Simulation summary

Within rev-vdW-DF2, SiCl$_{4}$ on silicon-terminated tetragonal MoSi$_{2}$(112) with a pre-existing (CH$_{3}$)$_{3}$CN coverage of 2.4 per nm² (1.65 nm² cell) is found to have a longest Cl-Si bond length in the adsorbate of 2.04 Å.